formula	space group	system	method	remark	result	experiment
LaAu₃In₄	P4/mmm, #123	(112) surface plane	DFT (PBEsol)	-	surface energy 0.78 J/m2	-
Ca₂ZnSi₃	Fmmm, #69	-	r2SCAN meta-GGA	-	energy of formation -0.50 eV/atom	-
CsGaS₂-mC16	-	-	r2SCAN+rVV10	-	lattice thermal conductivity in its best direction at 300 K by the Boltzmann equation in r2SCAN 3.82 W/(m K)	-
HgInPSe	R3m	-	r2SCAN meta-GGA	-	calculated band gap 0.22 eV	-
MgZn₂Se₃	Cc, #9	-	at 0 K, r2SCAN	-	largest clamped Pockels coefficient r 2.23 pm/V; largest clamped n³r over the permittivity along the field 3.46 pm/V; clamped n³r in the best direction 29.5 pm/V	-
Y₃Pt₄Ge₆	P2₁/m, #11	(011) surface plane	r2SCAN meta-GGA	-	work function 3.65 eV	-
Sc3Ni3Zn	Cmcm	(112) surface, no spin	r2SCAN meta-GGA	-	surface energy 1.64 J/m2	-
Sc4GeS3	Cmmm	-	r2SCAN meta-GGA	-	density 3.89 g/cm³; energy above competing phases 13 meV/atom; states at Fermi level 0.36 per eV per atom	-
ordered SnTe₀.₈₇₅Se₀.₁₂₅	R3m, #160	-	r2SCAN+rVV10	-	bulk modulus 37 GPa	-
Sc₂Ni₃Be	P6₃/mmc, #194	-	r2SCAN meta-GGA	-	shear modulus 65 GPa; Young's modulus 170 GPa	-
alpha-V2O5	Pmmn	(001) surface	r2SCAN+rVV10	-	ionization energy 9.02 eV	-
CaCu₃Fe₂Sb₂O₁₂	Pn3̄, #201	-	r2SCAN+rVV10	-	quadrupole coupling of ¹²¹Sb 0.57 mm/s	-
KIn₅S₈	C2/m, #12	-	r2SCAN+rVV10	-	shear modulus 20 GPa; Young's modulus 52 GPa	-
La₃Bi₂Se	P3̄m1, #164	(101̄3) surface plane	DFT (PBEsol)	-	surface energy 0.66 J/m2	-
ordered Sr₀.₅Ca₀.₅Zn	Pmc2₁, #26	-	r2SCAN meta-GGA	-	net moment 0.00 μB/atom	-
Au3Cd	Pm-3m	-	r2SCAN meta-GGA	-	density 16.17 g/cm³; energy above competing phases -4 meV/atom; states at Fermi level 0.29 per eV per atom	-
HgCd2	I4/mmm	-	the Boltzmann equation for a metal (r2SCAN, scaled by Ziman's formula, with PBEsol's spin-orbit correction)	-	phonon-limited resistivity at 77 K by Ziman's formula 3.76 μΩ cm	-
barium metaniobate (BaNb₂O₆)	Pmma, #51	-	HSE06 hybrid DFT	-	net moment 0.00 μB/atom	-
SiTeS	P2₁/c, #14	-	r2SCAN meta-GGA	-	energy of formation -0.41 eV/atom	-
SrAg₂	Imma, #74	-	r2SCAN meta-GGA	-	resistivity at 300 K of a square wire 8 nm wide in r2SCAN, with any correction for spin-orbit coupling 22.6 μΩ cm; Drude lifetime of the electrons at 300 K in r2SCAN, with any correction for spin-orbit coupling 23.2 fs; phonon-limited resistivity at 77 K by Ziman's formula in r2SCAN, with any correction for spin-orbit coupling 2.18 μΩ cm; plasma energy in r2SCAN, with any correction for spin-orbit coupling 4.56 eV; rise of the phonon-limited resistivity with temperature at 300 K in r2SCAN, with any correction for spin-orbit coupling 0.342 % per K; ratio of the highest to the lowest resistivity by direction in r2SCAN, with any correction for spin-orbit coupling 1.65	-
NaCu4Sb2	R-3m	-	rev-vdW-DF2	-	density 6.50 g/cm³; energy above competing phases 23 meV/atom; states at Fermi level 0.26 per eV per atom	-
chalcopyrite LiGaTe2	I-42d	-	evGW0	-	calculated band gap 3.10 eV	band gap 2.31 eV (chalcopyrite)
GaAlSnTe	Cc, #9	-	Boltzmann equation in r2SCAN+rVV10	-	share of the lattice thermal conductivity that is tunnelling between modes at 300 K by the Boltzmann equation in r2SCAN 0.71 %; ratio of the best direction's lattice thermal conductivity to the worst's at 300 K by the Boltzmann equation in r2SCAN 1.19; lattice thermal conductivity in its worst direction at 300 K by the Boltzmann equation in r2SCAN 7.98 W/(m K); mean width of the phonons, as a share of their frequency, at 300 K by the Boltzmann equation in r2SCAN 1.02 %; mean lattice thermal conductivity at 300 K by the Boltzmann equation in r2SCAN 8.58 W/(m K)	-
In₂AlP₃	I4̄m2, #119	-	Boltzmann equation in r2SCAN	-	share of the lattice thermal conductivity that is tunnelling between modes at 300 K by the Boltzmann equation in r2SCAN 0.24 %; ratio of the best direction's lattice thermal conductivity to the worst's at 300 K by the Boltzmann equation in r2SCAN 1.45; lattice thermal conductivity in its worst direction at 300 K by the Boltzmann equation in r2SCAN 26.49 W/(m K); mean width of the phonons, as a share of their frequency, at 300 K by the Boltzmann equation in r2SCAN 0.48 %; mean lattice thermal conductivity at 300 K by the Boltzmann equation in r2SCAN 34.37 W/(m K)	-
nickel selenate (NiSeO₄)	Cmcm, #63	-	Boltzmann equation in r2SCAN+U	without scattering by spins	ratio of the best direction's lattice thermal conductivity to the worst's at 300 K by the Boltzmann equation in r2SCAN+U 1.43; lattice thermal conductivity in its worst direction at 300 K by the Boltzmann equation in r2SCAN+U 9.27 W/(m K); mean lattice thermal conductivity at 300 K by the Boltzmann equation in r2SCAN+U 10.86 W/(m K); mean lattice thermal conductivity in r2SCAN+U at 300 K in grains of 50 nm 5.9 W/(m K)	-
SiAs2	Pnma	-	HSE06 hybrid DFT	-	calculated least direct gap 1.78 eV; calculated band gap with spin-orbit coupling 1.77 eV	-
CdAlSbTe	Pca2₁, #29	-	HSE06 hybrid DFT	-	volume 32.0 Å³/atom	-
SrNb₇O₉	P4/mmm, #123	-	linear response in r2SCAN	-	electron-phonon coupling λ in r2SCAN 0.34	-
MnCo₃Si₄	R3, #146	-	r2SCAN meta-GGA	-	largest atomic moment 0.61 μB; magnetisation 0.27 T; size of the spin polarisation at Fermi level 41 %; lead of parallel spins over the best other order 26 meV per magnetic atom	-
Nb₅N₆	P6₃/mcm, #193	(112̄3) surface plane	r2SCAN meta-GGA	-	surface energy 2.14 J/m2	-
CrB-type vanadium monoboride	-	-	linear response in r2SCAN	-	electron-phonon coupling λ 0.20	-
Zn2SeS	P3m1	-	r2SCAN+rVV10	-	energy of formation -0.89 eV/atom	-